Calculated properties

PBEsol on HSE06 bands + spin-orbit coupling predicts that hole-type charge carriers in GeSi₃ (P4̄m2, No. 115) has a drift mobility at room temperature of 1100 cm²/(V s), a μw (300 K) of 370 cm²/(V s), a carrier diffusion coefficient at room temperature of 28 cm²/s, a momentum relaxation time at room temperature of 240 fs, an acoustic-mode share of the electrical resistance to the nearest 5 per cent of 40 and a transport effective mass at room temperature of 0.37 m_e. r2SCAN + spin-orbit coupling gives hole-type charge carriers in NaSr₃NbO₆ (R3̄c, No. 167) a thermopower at 600 K for a doping level of 1e+18 cm⁻³ of 814 μV K⁻¹, a thermopower at 600 K for a doping level of 1e+19 cm⁻³ of 615 μV K⁻¹, a thermopower at 600 K for a doping level of 1e+20 cm⁻³ of 417 μV K⁻¹ and a thermopower at 600 K for a doping level of 1e+21 cm⁻³ of 222 μV K⁻¹. r²SCAN gives LiNdP₄N₈ (Pnma, No. 62) (600 K) a 100 × F_cubic/F_harmonic at classical thermal displacements of 16, a percent of heat-carrying phonon scattering due to four-phonon processes of 8 and an off-diagonal contribution to lattice thermal conductivity in percent of 17. r2SCAN+rVV10 and r2SCAN predicts that Ag₃AsSe₄ (Pmn2₁, No. 31) has a mean LO phonon frequency ωLO of 15 meV. r2SCAN + spin-orbit coupling gives WTe₂ (P6̄m2, No. 187) (remark: The undoped crystal's own electrons and holes change the coefficient by 10 μV/K or more up to 10¹⁹ per cm³ at 900 K, and the second set's often at heavier doping and lower temperature too. Those values hang on the gap, and on giving electrons and holes the same relaxation time. r2SCAN usually makes a gap too narrow) a ni(600 K) of 6e+16 per cm³ and a ni(900 K) of 1.6e+18 per cm³. r2SCAN + spin-orbit coupling predicts that holes in YNbO4 (P2/c) has a thermopower at 900 K for a doping level of 1e+18 cm⁻³ of 808 μV K⁻¹, a thermopower at 900 K for a doping level of 1e+19 cm⁻³ of 610 μV K⁻¹, a thermopower at 900 K for a doping level of 1e+20 cm⁻³ of 414 μV K⁻¹ and a thermopower at 900 K for a doping level of 1e+21 cm⁻³ of 234 μV K⁻¹. r2SCAN + spin-orbit coupling gives SrCaMgAsP (Cmc21) a ni(900 K) of 7.5e+15 per cm³. r²SCAN predicts that KSbB₂O₆ (Cc, No. 9) has a maximum longitudinal piezoelectric coefficient e33* of 0.31 C m⁻², a highest longitudinal piezoelectric charge constant d of 3.7 pC/N, a hydrostatic piezoelectric strain coefficient (magnitude) of 0.7 pC/N, a piezoelectric voltage constant g33 maximized over crystal orientation of 55.5 mV m/N, a largest squared electromechanical coupling coefficient for thickness vibration of 1.3 % and a highest thickness-shear piezoelectric coupling K² of 1.7 %.